DFT results

PdCuSe2Cl (Pnma, #62), temperature: 300 / Boltzmann equation in PET-MAD, on a structure that the potential relaxed and DFT didn't / average κ_L at 300 K (MLIP, BTE): 3.83 W/mK / lattice thermal conductivity along the most conductive direction at 300 K from the Boltzmann transport equation with a machine-learned potential: 4.71 W/mK / lowest principal lattice thermal conductivity (LTC) at 300 K from a phonon BTE calculation with a machine learning potential (MLP): 2.24 W/mK / ratio of largest to smallest principal lattice thermal conductivity at 300 K from the phonon Boltzmann equation with a machine-learnt potential: 2.10 / average lattice thermal conductivity without isotope scattering at 300 K from the Boltzmann transport equation with a machine-learned interatomic potential: 3.87 W/mK / average phonon broadening relative to mode frequency at 300 K from the BTE with a machine-learning force field: 2.42 %
PtSe (P42/m, #84), temperature: 300 / Boltzmann equation in PET-MAD, on a structure that the potential relaxed and DFT didn't / average κ_L at 300 K (MLIP, BTE): 20.73 W/mK / lattice thermal conductivity along the most conductive direction at 300 K from the Boltzmann transport equation with a machine-learned potential: 21.95 W/mK / lowest principal lattice thermal conductivity (LTC) at 300 K from a phonon BTE calculation with a machine learning potential (MLP): 18.27 W/mK / ratio of largest to smallest principal lattice thermal conductivity at 300 K from the phonon Boltzmann equation with a machine-learnt potential: 1.20 / average lattice thermal conductivity without isotope scattering at 300 K from the Boltzmann transport equation with a machine-learned interatomic potential: 21.12 W/mK / average phonon broadening relative to mode frequency at 300 K from the BTE with a machine-learning force field: 0.31 %
InGaO3 (P63/mmc), temperature: 300, grain: 20 / Boltzmann equation in PET-MAD, on a structure that the potential relaxed and DFT didn't / average κ_L at 300 K (MLIP, BTE): 22.50 W/mK / lattice thermal conductivity along the most conductive direction at 300 K from the Boltzmann transport equation with a machine-learned potential: 24.51 W/mK / lowest principal lattice thermal conductivity (LTC) at 300 K from a phonon BTE calculation with a machine learning potential (MLP): 18.48 W/mK / ratio of largest to smallest principal lattice thermal conductivity at 300 K from the phonon Boltzmann equation with a machine-learnt potential: 1.33 / average lattice thermal conductivity without isotope scattering at 300 K from the Boltzmann transport equation with a machine-learned interatomic potential: 22.64 W/mK / average phonon broadening relative to mode frequency at 300 K from the BTE with a machine-learning force field: 1.53 %
CsBaAsSe4 (Pnma), temperature: 300 / Boltzmann equation in PET-MAD, on a structure that the potential relaxed and DFT didn't / average κ_L at 300 K (MLIP, BTE): 0.34 W/mK / lattice thermal conductivity along the most conductive direction at 300 K from the Boltzmann transport equation with a machine-learned potential: 0.51 W/mK / lowest principal lattice thermal conductivity (LTC) at 300 K from a phonon BTE calculation with a machine learning potential (MLP): 0.25 W/mK / ratio of largest to smallest principal lattice thermal conductivity at 300 K from the phonon Boltzmann equation with a machine-learnt potential: 1.99 / average lattice thermal conductivity without isotope scattering at 300 K from the Boltzmann transport equation with a machine-learned interatomic potential: 0.34 W/mK / average phonon broadening relative to mode frequency at 300 K from the BTE with a machine-learning force field: 6.74 %
MgB12C2 (Imma, #74), temperature: 300 / Boltzmann equation in PET-MAD, on a structure that the potential relaxed and DFT didn't / average κ_L at 300 K (MLIP, BTE): 30.59 W/mK / lattice thermal conductivity along the most conductive direction at 300 K from the Boltzmann transport equation with a machine-learned potential: 36.82 W/mK / lowest principal lattice thermal conductivity (LTC) at 300 K from a phonon BTE calculation with a machine learning potential (MLP): 23.36 W/mK / ratio of largest to smallest principal lattice thermal conductivity at 300 K from the phonon Boltzmann equation with a machine-learnt potential: 1.58 / average lattice thermal conductivity without isotope scattering at 300 K from the Boltzmann transport equation with a machine-learned interatomic potential: 35.76 W/mK / average phonon broadening relative to mode frequency at 300 K from the BTE with a machine-learning force field: 0.34 %
cristobalite-type boron arsenate (I-4, #82), temperature: 300 / Boltzmann equation in PET-MAD, on a structure that the potential relaxed and DFT didn't / average κ_L at 300 K (MLIP, BTE): 41.10 W/mK / lattice thermal conductivity along the most conductive direction at 300 K from the Boltzmann transport equation with a machine-learned potential: 43.52 W/mK / lowest principal lattice thermal conductivity (LTC) at 300 K from a phonon BTE calculation with a machine learning potential (MLP): 36.27 W/mK / ratio of largest to smallest principal lattice thermal conductivity at 300 K from the phonon Boltzmann equation with a machine-learnt potential: 1.20 / average lattice thermal conductivity without isotope scattering at 300 K from the Boltzmann transport equation with a machine-learned interatomic potential: 41.22 W/mK / average phonon broadening relative to mode frequency at 300 K from the BTE with a machine-learning force field: 0.70 %
Zn6TlRb3O8 (P21, #4), temperature: 300 / Boltzmann equation in PET-MAD, on a structure that the potential relaxed and DFT didn't / average κ_L at 300 K (MLIP, BTE): 1.13 W/mK / lattice thermal conductivity along the most conductive direction at 300 K from the Boltzmann transport equation with a machine-learned potential: 1.42 W/mK / lowest principal lattice thermal conductivity (LTC) at 300 K from a phonon BTE calculation with a machine learning potential (MLP): 0.94 W/mK / ratio of largest to smallest principal lattice thermal conductivity at 300 K from the phonon Boltzmann equation with a machine-learnt potential: 1.52 / average lattice thermal conductivity without isotope scattering at 300 K from the Boltzmann transport equation with a machine-learned interatomic potential: 1.14 W/mK / average phonon broadening relative to mode frequency at 300 K from the BTE with a machine-learning force field: 3.58 %
Si31C33 (P-43m, #215), temperature: 300 / Boltzmann equation in PET-MAD, on a structure that the potential relaxed and DFT didn't / average κ_L at 300 K (MLIP, BTE): 262.92 W/mK / lattice thermal conductivity along the most conductive direction at 300 K from the Boltzmann transport equation with a machine-learned potential: 262.92 W/mK / lowest principal lattice thermal conductivity (LTC) at 300 K from a phonon BTE calculation with a machine learning potential (MLP): 262.92 W/mK / ratio of largest to smallest principal lattice thermal conductivity at 300 K from the phonon Boltzmann equation with a machine-learnt potential: 1.00 / average lattice thermal conductivity without isotope scattering at 300 K from the Boltzmann transport equation with a machine-learned interatomic potential: 280.36 W/mK / average phonon broadening relative to mode frequency at 300 K from the BTE with a machine-learning force field: 0.17 %